compound, symmetry, case, method, remark, result
titanium orthosilicate (TiSiO₄), I4₁md, -, LDA, -, V/N 8.9 Å3/atom
ordered Ge₂.₅Si₀.₅N₄, I4̄, -, PET-MAD-S 1.6 (machine-learned potential), -, Hill shear modulus 117.5 GPa; Hill-averaged Young's modulus 299.1 GPa; second-order elastic constant C11 307.1 GPa; second-order elastic constant C12 175.2 GPa; second-order elastic constant C13 174.7 GPa; second-order elastic constant C33 313.2 GPa
η-AuSn₄, Ccce, "+1% (001) biaxial strain, out-of-plane dimension fixed", r2SCAN, -, average nearest-neighbor distance 2.904 Å; minimum first-shell coordination distance d_min of Sn 2.904 Å; longest Sn–neighbour distance in the first coordination sphere 3.096 Å
InBN₂, R3m, -, PBE, doubtful, mean electronic dielectric constant ε∞ 8.314
GeSi₁₁, Cm, -, PBEsol, doubtful: the gap is so narrow that the bands may be inverted, effective mass of electrons 0.27 mₑ
BaSnS2, P21/c, -, r2SCAN+D3(BJ)-ATM, -, ΔHf -1.58 eV/atom
Ca5OSe4, I4/mmm, at 4 GPa, r2SCAN, -, calculated minimum direct band gap 2.040 eV
GeSi₂O₆, C222, -, PBEsol, -, V/N 14.9 Å3/atom
AuAg7InBi, Pm, -, LDA, -, density of states within about 0.2 eV of the Fermi energy 0.287 states/eV per atom
ordered Hf₀.₇₅Zr₀.₂₅O₂, Amm2, -, PBE, -, crystal density 9.239 g/cm3; average nearest-neighbor distance 2.066 Å
Mo₃ReS₈, Pmm2, uniaxially strained by -0.5% along [001], PBE+D3(BJ), -, V/N 17.1 Å3/atom
Ge3SiO8, Pmm2, -, MACE-MPA-0 (machine-learned potential), -, relative energy vs. Immm ordering 3.492 meV/atom